1. tetragonal AlAu2Pd2 (space group I4/mmm, No. 139): PBEsol volume 15 Å³ per atom
2. C18H8S4 (space group P21/c): HSE06+D3 calculated minimum direct band gap 2.647 eV, reciprocal of the direction-averaged inverse hole effective mass 1.454 m₀
3. Mn2Fe3Co2Pt (space group C2/m), +1.2% uniaxial strain along [001]: PBEsol net magnetization 2.2 μ_B/atom
4. hexagonal AlO3V (space group P63/mmc, No. 194), FM configuration: PBEsol largest atomic spin magnetic moment 1.851 μB, DOS within ~0.4 eV of EF 0.532 states/eV per atom, spin polarization near the Fermi level 99.94 %
5. trigonal BaBi2O6 (space group P-31m, No. 162): PBEsol electron effective mass 0.44 m₀
6. hexagonal RuSeTeTi6 (space group P-62c, No. 190): HSE06 (remark: doubtful: it includes the strain energy of another functional's geometry) formation energy from the elements -0.6 eV atom⁻¹
7. h-BN, +0.5% axial strain in the [1-100] direction: r2SCAN+rVV10 (remark: doubtful) reciprocal of the direction-averaged inverse hole effective mass 1.008 m₀
8. monoclinic AgAu6Nb (space group C2/m, No. 12): r2SCAN volume 17 Å³ per atom
9. tetragonal Al3Ni2Ru3Ti2 (space group P4mm, No. 99): PET-OMat-S (machine-learned potential) (remark: without LO-TO splitting) top zone-centre optical mode 391 cm^-1
10. Y3PdAg2 (space group P4/mmm): MS-PBEl calculated energy gap 0.0 eV
11. NbMn2Ga (space group Fm-3m): BEEF-vdW volume 14 Å³ per atom
12. rock-salt YN (space group Fm-3m), -1.5% biaxial strain in the (111) plane: PBEsol strain energy per atom 8.158 meV per atom, mean in-plane stress (negative in compression) -6.001 GPa
13. ScBi3Sb2S9 (space group P3m1): HSE06+D3 volume 25 Å³ per atom
14. orthorhombic BaCu2S4Ti (space group I222, No. 23): sX-LDA electron effective mass 1.10 m₀
15. CdZrO3 (space group R-3c): N12 calculated minimum direct band gap 2.686 eV
16. orthorhombic Mg3Te4Y (space group Cmmm, No. 65): SCAN R(589 nm) 19.34 %, RI at 589 nm 2.549, k (589 nm) 0.214, RI at 193 nm 1.380, k (193 nm) 2.371